Computed values

crystal; system; theory; remark; out-of-plane E-field in the film (negative if depolarizing) [MV/cm]
ferroelectric Pca2_1 Hf0.5Zr0.5O2(111) film sandwiched between Ru(0001) electrodes under short-circuit conditions; 6-cation-layer ordered-alloy film, hcp Ru coherently strained to it, single domain, abrupt interfaces, cubic fluorite as the polarization reference, 1/2 O added at the top contact per cation of the outermost layer, polarized downward; r2SCAN+rVV10; not checked against measurements; -1.8
a shorted capacitor of wurtzite Al0.67Sc0.33N (0001) between Ti-ended TiB2(0001) electrodes; 8 cation planes thick, ordered alloy with zigzag chains of the rarer cation, AlB2-type TiB2 strained to fit the film, abrupt single-domain model; PBEsol on r2SCAN+rVV10 geometries; "not checked against measurements; the electrode is strained by up to 6.8%; sensitive to spin"; 5.8
tetragonal PbTiO3(001) film (space group P4mm) between two short-circuited SrO-terminated SrIrO3(001) electrodes; 17 cation planes with TiO2 outermost, SrIrO3 (Pm-3m perovskite) strained to the film's in-plane cell, sharp-interface monodomain model; TASK on r2SCAN+rVV10 geometries; "not checked against measurements; carriers spilled into the film in r2SCAN+rVV10, so barriers and fields reflect a pinned band edge, not the interface"; -5.2
short-circuited TiN(111)/Ga0.67Sc0.33N(0001)/TiN(111) capacitor with a wurtzite film and Ti-terminated electrodes; rock-salt TiN contacts strained to fit a film 8 cation layers thick, ordered alloy with the less common cation in zigzag chains, single polarization domain; RPBE on r2SCAN+rVV10 geometries; "not checked against measurements; an interface reacted"; -3.9
a shorted capacitor of polar (Pca21) Hf0.5Zr0.5O2 (001) between W(110) electrodes; 8 cation planes thick, ordered alloy, bcc W strained to fit the film, abrupt single-domain model, polarization counted from cubic fluorite, with 1/2 N added for each outermost cation at its top interface, polarized away from the top interface; r2SCAN+rVV10; not checked against measurements; 0.6
a shorted capacitor of wurtzite AlN (0001) between Si-ended NiSi2(001) electrodes; 8 cation planes thick, fluorite-type NiSi2 strained to fit the film, abrupt single-domain model; RPBE on r2SCAN+rVV10 geometries; "not checked against measurements; an electrode reconstructed"; 4.0
short-circuited metal-insulator-metal stack (metal: Cr(110), insulator: wurtzite GaN(0001)); 8 cation planes thick, bcc Cr strained to fit the film, single domain; RPBE on r2SCAN+rVV10 geometries; "not checked against measurements; an interface reacted; sensitive to spin; carriers spilled into the film in r2SCAN+rVV10, so barriers and fields reflect a pinned band edge, not the interface"; 7.9
MFM capacitor of tetragonal (P4mm) BaTiO3 (001) with its Ir-terminated IrAl(001) top and bottom electrodes shorted; abrupt interfaces, CsCl-type IrAl strained to match a single-domain, TiO2-terminated film of 17 cation planes; PBEsol on r2SCAN+rVV10 geometries; "not checked against measurements; the electrode is strained by up to 6.2%; carriers spilled into the film in r2SCAN+rVV10, so barriers and fields reflect a pinned band edge, not the interface"; -1.4
a shorted capacitor of polar (Pca21) Hf0.5Zr0.5O2 (001) between Si-ended CoSi2(001) electrodes; 8 cation planes thick, ordered alloy, fluorite-type CoSi2 strained to fit the film, abrupt single-domain model, polarization counted from cubic fluorite, with 1 O removed for each outermost cation at its top interface, polarized away from the top interface; RPBE on r2SCAN+rVV10 geometries; "not checked against measurements; the electrode is strained by up to 5.1%"; 0.0
short-circuited metal-insulator-metal stack (metal: Pt(111), insulator: wurtzite Al0.67Sc0.33N(0001)); 10 cation layers thick, ordered alloy with minority cations in zigzag chains, fcc Pt strained to match the film, abrupt interfaces, single domain; RPBE on r2SCAN+rVV10 geometries; not checked against measurements; 1.3
tetragonal PbTiO3(001) film (space group P4mm) between two short-circuited SrO-terminated SrRuO3(001) electrodes; 17 cation planes thick, ending in TiO2, cubic perovskite SrRuO3 strained to fit the film, abrupt single-domain model, with Al in place of all the outermost cations at its top interface, polarized toward the top interface; r2SCAN+rVV10; "not checked against measurements; carriers spilled into the film in r2SCAN+rVV10, so barriers and fields reflect a pinned band edge, not the interface"; -3.0
(001) slab of HfO2 in the polar orthorhombic Pca2_1 phase between the VO2 faces of shorted SrVO3(001) electrodes; 8 cation planes thick, cubic perovskite SrVO3 strained to fit the film, abrupt single-domain model, polarization counted from cubic fluorite; RPBE on r2SCAN+rVV10 geometries; "not checked against measurements; the electrode is strained by up to 7.2%; an electrode reconstructed; sensitive to spin"; 3.3
ferroelectric Pca2_1 Hf0.5Zr0.5O2(001) film sandwiched between Mo(110) electrodes under short-circuit conditions; 8-cation-layer ordered-alloy film, bcc-Mo electrodes strained to the film lattice, monodomain, sharp interfaces, P relative to cubic fluorite, topmost cation layer fully substituted with Y, 1/2 O vacancies at the top interface per cation in that layer, P pointing toward the top electrode; LDA on r2SCAN+rVV10 geometries; not checked against measurements; -3.2
short-circuited Ag/PbZr0.5Ti0.5O3/Ag heterostructure (tetragonal P4mm film, all layers (001)-oriented); 17 cation planes thick, ending in (Zr,Ti)O2, ordered alloy, fcc Ag strained to fit the film, abrupt single-domain model; r2SCAN+rVV10; "not checked against measurements; sensitive to the k-mesh; a band edge is near the Fermi level in r2SCAN+rVV10, so carriers may spill into the film"; -4.7
a shorted capacitor of polar (Pca21) ZrO2 (001) between Hf-ended HfN(111) electrodes; 8 cation planes thick, rock-salt HfN strained to fit the film, abrupt single-domain model, polarization counted from cubic fluorite; TASK on r2SCAN+rVV10 geometries; "not checked against measurements; a band edge is near the Fermi level in r2SCAN+rVV10, so carriers may spill into the film"; -5.7
ferroelectric Pca2_1 ZrO2(001) film sandwiched between Nb(110) electrodes under short-circuit conditions; film thickness 8 cation planes, BCC Nb electrodes strained to the film, sharp interfaces, single domain, cubic fluorite reference for P; RPBE on r2SCAN+rVV10 geometries; not checked against measurements; -1.4